Simulation summary

AgCdCuGeS₄ [I4̄] / M06-SX / electron band mass: 0.17 m_e
As₄Ba₃In₂ [C2/c] / DFT (PBEsol) / electron band mass: 0.13 m_e
ordered ZnSn₀.₅Ge₀.₅N₂ [Pc] / TM / electron band mass: 0.11 m_e
HgTa2O6 [Imm2] / r²SCAN+rVV10 / electron band mass: 0.59 m_e
Al₃GaIn₂P₆ [P3m1] / r2SCAN meta-GGA / electron band mass: 0.19 m_e
CsF₆Rb₂Sb [R3] / r²SCAN+D4 / electron band mass: 2.26 m_e
Ca₂OS [R3̄m] / MS1 / electron band mass: 0.51 m_e
Rb3OI [Pm-3m] / r2SCAN meta-GGA / electron band mass: 0.33 m_e
ordered MgS₀.₂₅Se₀.₅Te₀.₂₅ [P4̄m2] / r2SCAN meta-GGA / electron band mass: 0.23 m_e
MgSSe₂Zn₂ [I4̄m2] / DFT (PBEsol) / electron band mass: 0.15 m_e
O₃PtSr [Cmcm] / r2SCAN meta-GGA / electron band mass: 1.31 m_e
MgPb₂S₂Se [P3̄m1] / GLLB-SC / electron band mass: 0.30 m_e